{"compound": "NaLi2Bi3S6", "space_group": "C2/m", "method": "r2SCAN", "calculated minimum direct band gap [eV]": 1.821}
{"compound": "CdO", "space_group": "F-43m", "experimental value": "CdO (phase not stated): smallest direct gap = 2.28 eV (100 K, thermoreflectance)", "method": "r2SCAN", "remark": "doubtful: the gap is so narrow that the bands may be crossed or inverted", "calculated minimum direct band gap [eV]": 0.041}
{"compound": "Al3GaSb2As2", "space_group": "Cmm2", "system": "(001) biaxial strain, ε_∥ = +3.6%, ε_⊥ = 0", "method": "PBE", "calculated minimum direct band gap [eV]": 0.319}
{"compound": "InP", "system": "+2.4% equibiaxial strain in (110)", "experimental value": "unstrained InP (F-43m): band gap = 1.29 eV (298 K)", "method": "PBEsol", "remark": "doubtful: the gap is so narrow that the bands may be crossed or inverted", "calculated minimum direct band gap [eV]": 0.045}